| Formula | System | Method | Remark | ¹⁷O NMR quadrupolar coupling parameter C_Q [MHz] |
|---|---|---|---|---|
| amorphous InGaZnO4 of low density (5.53 g/cm³) | O atom (bonded to 3 In; 2.79 Å from the defect) at interstitial H (charge -1; as H on metal; nearest metals Zn at 1.6 Å, Ga at 2.0 Å, Zn at 3.0 Å, Zn at 3.1 Å and In at 3.2 Å) | LAK on r2SCAN geometries | such values missed their lab check; a learned potential made the glass; usually not the lowest form at this charge | 3.11 |